First-principles data

compound  symmetry  system  theory  result
CuPt-ordered In0.5Ga0.5As  -  -  DFT (PBEsol)  lowest optical phonon at the zone centre (negative if imaginary) 45.84 cm⁻¹
NaSn3  Pm-3m, cubic  ε_[001] = -2.4%, uniaxial  DFT (PBEsol)  lowest optical phonon at the zone centre (negative if imaginary) 45.66 cm⁻¹
Li3Hg  Fm-3m, cubic  -  PBE+D3(BJ)  lowest optical phonon at the zone centre (negative if imaginary) 193.1 cm⁻¹
NaNbS2  P6_3/mmc, hexagonal  -  DFT (PBE)  lowest optical phonon at the zone centre (negative if imaginary) 51.81 cm⁻¹
Co2PdFe  P2_1/m, monoclinic  -  MACE-MPA-0 (machine-learned potential)  lowest optical phonon at the zone centre (negative if imaginary) 90.02 cm⁻¹
Nb2Co3Ag  R-3m, rhombohedral  -  MACE-MPA-0 (machine-learned potential)  lowest optical phonon at the zone centre (negative if imaginary) -35.94 cm⁻¹
ordered Sn0.5Si0.5O2  Cmmm, orthorhombic  biaxially strained by +2.4% in the (001) plane  rigid-ion Morse (force field)  lowest optical phonon at the zone centre (negative if imaginary) -199.4 cm⁻¹
ordered Ge0.625Si0.375  P3m1, trigonal  -  Tersoff (force field)  lowest optical phonon at the zone centre (negative if imaginary) 79.32 cm⁻¹
KYBiTaO6  P4mm, tetragonal  -  PET-OMat-S (machine-learned potential)  lowest optical phonon at the zone centre (negative if imaginary) -110.9 cm⁻¹
In3Al2As4P  R3m, rhombohedral  -  MACE-MPA-0 (machine-learned potential)  lowest optical phonon at the zone centre (negative if imaginary) 34.56 cm⁻¹
ordered Sn0.25Ge0.75O2  Cmmm, orthorhombic  uniaxial [001] strain of -4.5%, laterally clamped  DFT (PBE)  lowest optical phonon at the zone centre (negative if imaginary) 100.2 cm⁻¹; mean electronic relative permittivity 4.298; long-wavelength refractive index (mean over directions) 2.073
cubic perovskite BaTiO3  -  -  PET-OMat-S+D3(BJ) (machine-learned potential)  lowest optical phonon at the zone centre (negative if imaginary) -219.2 cm⁻¹
Hg2STe  P3m1  -  DFT-LDA  lowest optical phonon at the zone centre (negative if imaginary) 14.44 cm⁻¹
cubic perovskite PbSnO3  Pm-3m  -  DFT (PBE)  lowest optical phonon at the zone centre (negative if imaginary) -130.1 cm⁻¹
omega-phase Zr  -  -  rev-vdW-DF2  lowest optical phonon at the zone centre (negative if imaginary) 59.00 cm⁻¹
LuCu2Li  Fm-3m, cubic  -  vdW-DF-cx  lowest optical phonon at the zone centre (negative if imaginary) 107.3 cm⁻¹